Computed values

r2SCAN+U run on SrV4O9 in P4/n, window: 850 1150 finished: frequency of the strongest IR mode between 850 and 1150 cm⁻¹ = 995 cm^-1, band strength A of the most intense infrared absorption within 850–1150 cm⁻¹ = 2233 km/mol per formula unit, integrated infrared intensity per unit volume over the 850–1150 cm⁻¹ region = 13.24 km/mol per Å³, relative contribution of the most intense infrared peak in the range 850–1150 cm⁻¹ to the total intensity of the whole spectrum = 24 %, highest Γ-point phonon frequency without LO–TO splitting = 1035 cm^-1
r2SCAN run on Sc7CrB16 in P6/mmm (remark: the magnetic order is undecided) finished: magnetic moment per atom = 0.05 μB/atom
r2SCAN run on Sr24Nb15SbO64 in R3m finished: average volume per atom = 15.7 Å³ per atom
r2SCAN+rVV10 run on Sn3WO6 in C2/c finished: energy of the self-trapped electron level below the conduction band edge = 0.97 eV, electron self-trapping energy = 0.27 eV, electron self-trapping energy at a metal or metalloid site = 0.27 eV
r2SCAN run on InSiO3 in P-31m, (10-11) slab finished: surface energy per unit area = 1.07 J/m2
r2SCAN+rVV10 run on Zn2GeSiAs4 in I-4 finished: density = 5.07 g cm⁻³, ΔE vs. competing phases = 0 meV/atom, cohesive energy of the solid = 3.30 eV atom⁻¹
r2SCAN+rVV10 run on Cu(NH3)2(C2N3)2 in P21/c (remark: the magnetic order is undecided) finished: magnetic moment per atom = 0.05 μB/atom
r2SCAN run on Li5GaGe2O8 in P21, (10-1) surface finished: surface energy per unit area = 0.93 J/m2
r2SCAN+U run on VMo3O6 in R3 finished: ΔEf = -2.06 eV atom⁻¹
r2SCAN+rVV10 run on SrSc2O4 in Cmcm, (130) surface finished: electron affinity χ from a semilocal functional = 1.56 eV, depth of the valence band maximum below the vacuum level in semilocal DFT = 4.84 eV
r2SCAN run on perovskite NaWO3, (211) slab finished: surface energy per unit area = 1.45 J/m2
r2SCAN run on Al2Sn(BO3)2F2 in I4_1/amd, (100) slab finished: surface energy per unit area = 0.96 J/m2